{"formula": "amorphous InGaZnO₄ with a surface OH density of 6.9 nm⁻²", "case": "surface Ga atom (bonded to 4 O; 4.6 Å below the adsorbate-free surface's top heavy atom) beside the adsorbed product of the step O-H* + O-Mg(C5H5)* → (O)2Mg* + CpH (earlier: MgCp2 binds at O-H and loses Cp as CpH), coverage 0.86 × 10¹⁴ cm⁻²", "xc": "r2SCAN ΔSCF on r2SCAN+rVV10 geometries", "remark": "its lab check passed, but had no case like this; one small patch, and a learned potential made the glass; the surface is metastable, as it has a lower form; its calibration, in a metal, may not carry over; the product may have lower forms", "core-level Ga 2p3/2 binding energy (from the vacuum level of the adsorbate-free surface, calibrated to one measured line) [eV]": 1121.79}